bixbyite In2O3, boron on the indium site, In position with site symmetry C2, charge state q = +2, B off-centre in the optimised geometry | r²SCAN | on-site force constant of B (softest direction): 18.7 eV/Å² | on-site force constant of B (intermediate direction): 26.6 eV/Å² | on-site force constant of B (stiffest direction): 30.6 eV/Å²
zinc-blende AlP, boron on the phosphorus site, neutral charge state, spin magnetic moment 2 μB | r²SCAN (remark: rough, as its electronic state depends on the k-points) | on-site force constant of B (softest direction): 5.1 eV/Å² | on-site force constant of B (intermediate direction): 5.4 eV/Å² | on-site force constant of B (stiffest direction): 10.4 eV/Å²